{"formula": "tetragonal (P42/nmc) phase of HfO2 doped with Al on 6.25% of cation sites, with 1.56% of the O sites vacant for charge compensation", "case": "epitaxially strained to the (111) plane of the polar phase at -2% biaxial strain, in its own lowest-energy orientation, single Hf30Al2O63 SQS", "xc": "HSE06 on r2SCAN+rVV10 geometries", "remark": "not checked against measurements; the polar phase is strongly distorted; the tetragonal cell is distorted, and is tetragonal only on average", "highest filled level relative to the polar Pca21 film's (aligned at the anions) [eV]": -0.06, "lowest empty level relative to the polar Pca21 film's (aligned at the anions) [eV]": 0.19}
{"formula": "initially bare Cu(110), after adsorbing 5.6 N per nm²", "case": "0.72 nm² cell", "xc": "r2SCAN+rVV10", "remark": "a rebuilt layer, which a real surface needn't reach", "number of broken back bonds in the cell": 12}
{"formula": "the gas-phase dissociation ZrCl3(NEtMe) → ZrCl2(NEtMe) + Cl", "xc": "ωB97M-V//ωB97X-D3(BJ)", "remark": "not checked against measurements", "bond dissociation energy at 0 K [eV]": 5.03}
{"formula": "amorphous SiO2 surface with an OH density of 4.1 nm⁻²", "case": "reaction O-H* + Ru(chd)(CO)3 → O-Ru(CO)3(chd·H)* (Ru(chd)(CO)3 = tricarbonyl(1,3-cyclohexadiene)ruthenium) at a full inhibitor layer of trimethoxy(propyl)silane (bound by Si(nPr)(OMe)3 + H* → SiC5H13O2* + CH4O; 2.8 per nm²), supercell area of 1.45 nm²", "xc": "ωB97M-V//r2SCAN+rVV10", "remark": "not checked against measurements; from a constrained structure, not a true saddle; one patch of a glass that a learned potential made; the slab has a lower form", "transition-state energy (relative to the separated reactants) [eV]": 5.13, "activation barrier (from the adsorbed state) [eV]": 5.79, "shift of the transition-state energy by the inhibitor (inhibited less uninhibited surface, each at its best site) [eV]": 5.24}
{"formula": "reaction TiCpN* → Ti(Cp)* + N* on N/Ti-terminated TiN(100)", "xc": "RPBE//rev-vdW-DF2", "remark": "this method puts whole depositions too far uphill", "reaction energy (each species adsorbed separately) [eV]": 2.58}
{"formula": "gas-phase dissociative ionization e⁻ + 1,2,4,5-C6H2F4 → C6H2F3 (SMILES Fc1[c]cc(F)c(F)c1) + F⁺ + 2 e⁻", "case": "parent molecule: 1,2,4,5-tetrafluorobenzene", "xc": "ωB97M-V//ωB97X-D3(BJ)", "thermochemical threshold energy at 0 K [eV]": 22.84}
{"formula": "amorphous InGaZnO4 of low density (4.75 g/cm³)", "case": "O atom (bonded to 2 In and 1 Ga; 3.69 Å from the defect) at interstitial H (charge +1; as a hydroxyl; nearest metals In at 2.6 Å, In at 2.6 Å, Zn at 3.7 Å, Zn at 3.7 Å and Zn at 3.8 Å)", "xc": "LAK on r2SCAN geometries", "remark": "such values missed their lab check; a learned potential made the glass", "quadrupole coupling C_Q of ¹⁷O [MHz]": 5.50}
{"formula": "gaseous BBr3(NCMe)", "case": "name: (acetonitrile)tribromoboron", "xc": "ωB97M-V//ωB97X-D3(BJ)", "remark": "not checked against measurements", "vertical ionization energy [eV]": 9.23, "adiabatic ionization energy [eV]": 8.80, "vertical electron affinity [eV]": 0.00, "adiabatic electron affinity [eV]": 1.46, "anion vertical detachment energy [eV]": 3.22}
{"formula": "2H-MoS2", "sg": "P63/mmc, hexagonal", "case": "B interstitial, using elemental reference phases for the atomic chemical potentials", "xc": "HSE06", "remark": "a lower state may be missing; not checked against measurements", "formation energy with Fermi level in mid gap [eV]": 3.41, "most stable charge with Fermi level in mid gap [e]": -1, "formation energy with Fermi level at valence band top (charge +3) [eV]": 2.95, "formation energy with Fermi level at valence band top (charge +1) [eV]": 3.06, "formation energy with Fermi level at valence band top (charge -1) [eV]": 4.14}
{"formula": "HfZrO4", "sg": "Pc, monoclinic", "case": "O-site vacancy, polar orthorhombic phase, Hf and Zr in alternate (001) planes, charge -1, spin 1/2, on the O site with 2 Hf and 2 Zr at a mean 2.19 Å, about C1 symmetry, nucleus: O with 2 Hf at 2.11 to 2.23 Å and 2 Zr at 2.15 to 2.25 Å, 2.15 Å from the atom with the most spin", "xc": "PBEsol on HSE06 geometries", "isotropic ¹⁷O hyperfine coupling a [MHz]": -2.32, "axial ¹⁷O hyperfine coupling b (A∥ = a + 2b) [MHz]": -2.02, "quadrupole coupling eQVzz/h of ¹⁷O [MHz]": -1.42, "net spin on the atom (in its Voronoi cell) [electrons]": 0.030}
{"formula": "elementary step cyclo[CH(SiCl2)CHCHCHCH]_ads → Cp_ads + SiCl2_ads at the silicon-terminated NiSi2(111) surface", "xc": "harmonic transition-state theory on optB88-vdW//rev-vdW-DF2", "remark": "the same calculation in rev-vdW-DF2 missed its lab check on barriers; a much lower path may exist", "log10 of the forward rate constant in s⁻¹ (200 °C)": -1.9, "log10 of the forward rate constant in s⁻¹ (300 °C)": 0.9, "log10 of the forward rate constant in s⁻¹ (400 °C)": 2.9, "log10 of the backward rate constant in s⁻¹ (300 °C, per site at unit coverages)": 4.5}
{"formula": "2×2 adatom structure of clean Si(111)", "case": "reaction B2H6(g) → BH3* + BH3(g) (dissociative adsorption; one BH3 stays on the Si rest atom) at an adatom and the nearest rest atom (bare Si and bare Si), surface supercell of 1.54 nm²", "xc": "r2SCAN+rVV10", "remark": "not checked against measurements", "adsorption energy before reaction (negative if bound) [eV]": -0.29, "reaction energy (from the separated reactants to the separated products) [eV]": 0.55}
{"formula": "gas-phase reaction Hf(N(CH3)2)3Cp + SiH3NHSiH3 → Hf(N(SiH3)2)(N(CH3)2)2Cp + HN(CH3)2", "case": "second reactant: a molecular model of an imide bridge; surface modeled: silicon nitride", "xc": "transition-state theory with Eckart tunneling on ωB97M-V//ωB97X-D3(BJ)", "remark": "not checked against measurements", "log10 of the rate constant in cm³ molecule⁻¹ s⁻¹ (100 °C, high-pressure limit)": -19.7, "log10 of the rate constant in cm³ molecule⁻¹ s⁻¹ (200 °C, high-pressure limit)": -19.2, "log10 of the rate constant in cm³ molecule⁻¹ s⁻¹ (300 °C, high-pressure limit)": -18.8, "log10 of the rate constant in cm³ molecule⁻¹ s⁻¹ (400 °C, high-pressure limit)": -18.5}
{"formula": "reaction of NH3* with Br* to form NH2* and HBr* on Si-terminated C49-TiSi2(021) (cell with a < c < b)", "xc": "harmonic transition-state theory on rev-vdW-DF2", "remark": "this method missed its lab check on barriers", "log10 of the forward rate constant in s⁻¹ (200 °C, per site at unit coverages)": 2.8, "log10 of the forward rate constant in s⁻¹ (300 °C, per site at unit coverages)": 4.6, "log10 of the forward rate constant in s⁻¹ (400 °C, per site at unit coverages)": 5.9, "log10 of the backward rate constant in s⁻¹ (300 °C, per site at unit coverages)": 8.9}
{"formula": "anatase (TiO2)", "case": "substitutional Cu on the Ti site, charge +2, spin 5/2, about Cs symmetry, nucleus: O with 3 Ti at 1.91 to 2.01 Å, 3.78 Å from the atom with the most spin, mean of 2 alike", "xc": "HSE06", "remark": "a lower, rearranged state exists", "isotropic ¹⁷O hyperfine coupling a [MHz]": -1.85, "axial ¹⁷O hyperfine coupling b (A∥ = a + 2b) [MHz]": -1.46, "quadrupole coupling eQVzz/h of ¹⁷O [MHz]": -1.23, "field-gradient asymmetry η": 0.88, "net spin on the atom (in its Voronoi cell) [electrons]": 0.040, "net s spin on the atom (in its PAW sphere) [electrons]": 0.001}
{"formula": "decomposition of adsorbed COOH to adsorbed CO and adsorbed OH on the Rh(211) surface", "xc": "RPBE//rev-vdW-DF2", "remark": "not checked against measurements", "reaction energy (each species adsorbed separately) [eV]": -0.92}